Simulation summary

Calculations on acetylacetone (enol) adsorbed on bare CoSi2(111), ending in a Si-Co-Si trilayer (undissociated, 0.91 molecules/nm²) with r²SCAN+rVV10 yield a length of the shortest adsorbate-to-surface C-Si bond of 2.11 Å, a length of the shortest adsorbate-to-surface C-Co bond of 2.08 Å, a length of the shortest adsorbate-to-surface O-Si bond of 1.70 Å, a largest C-O bond length change upon adsorption of 0.223 Å, a largest change in d(C–C) from the free to the adsorbed molecule of 0.083 Å and a largest O-H bond length change upon adsorption of -0.025 Å.
Calculations on star-C4 adsorbed on Si-terminated PtSi(011) (axes b < a < c) (star-C4: three bare carbon atoms around a fourth) with rev-vdW-DF2 (remark: the surface itself rearranges) yield a d(C_ads–Si_surf), shortest of 1.83 Å, a d(C_ads–Pt_surf), shortest of 2.11 Å and a longest intra-adsorbate C-C bond length of 1.51 Å.
Calculations on cyclo[CH2CH2CH2CH2CH] adsorbed on Si-terminated C49-TiSi2(021) (axes a < c < b) with rev-vdW-DF2 yield a d(C_ads–Si_surf), shortest of 1.93 Å, a d(H_ads–Ti_surf), shortest of 2.10 Å, an internal C-H bond length of the adsorbate of 1.14 Å and a longest intra-adsorbate C-C bond length of 1.55 Å.
Calculations on CH2CCHCCH* on Ni/Si-terminated NiSi(111) with rev-vdW-DF2 yield a d(C_ads–Si_surf), shortest of 1.88 Å, a d(C_ads–Ni_surf), shortest of 2.08 Å, a length of the longest C-H bond within the adsorbed species of 1.10 Å and a longest intra-adsorbate C-C bond length of 1.49 Å.
Calculations on C2H5 adsorbed on Si-terminated ZrSi2(021) (axes c < a < b) with rev-vdW-DF2 yield a d(C_ads–Si_surf), shortest of 1.94 Å, a d(C_ads–Zr_surf), shortest of 2.84 Å, a d(H_ads–Zr_surf), shortest of 2.26 Å, a length of the longest C-H bond within the adsorbed species of 1.13 Å and a d(C–C) in the adsorbate of 1.53 Å.
Calculations on SiI2CH2CHCH2/RhSi(011) (MnP-type, Si-terminated, axes b < a < c) with rev-vdW-DF2 (remark: some starts fell apart, so it may be short-lived) yield a d(C_ads–Si_surf), shortest of 1.96 Å, a d(Si_ads–Rh_surf), shortest of 2.32 Å, a d(I_ads–Si_surf), shortest of 2.71 Å, a d(I_ads–Rh_surf), shortest of 3.04 Å, a longest intra-adsorbate C-C bond length of 1.57 Å and an internal C-Si bond length of the adsorbate of 1.92 Å.
With rev-vdW-DF2, we obtain for CH3CCH* on Si-terminated t-MoSi2(112) a d(C_ads–Si_surf), shortest of 1.85 Å, a d(C_ads–Mo_surf), shortest of 2.41 Å, an internal C-H bond length of the adsorbate of 1.10 Å and a longest intra-adsorbate C-C bond length of 1.51 Å.
With rev-vdW-DF2, we obtain for the Si-terminated TiSi(210) slab with CH2NH2 adsorbed (bulk axes b < c < a) a d(C_ads–Si_surf), shortest of 2.01 Å, a d(H_ads–Ti_surf), shortest of 2.15 Å, a d(N_ads–Ti_surf), shortest of 2.20 Å, a length of the longest C-H bond within the adsorbed species of 1.12 Å, an internal C-N bond length of the adsorbate of 1.49 Å and an internal N-H bond length of the adsorbate of 1.02 Å.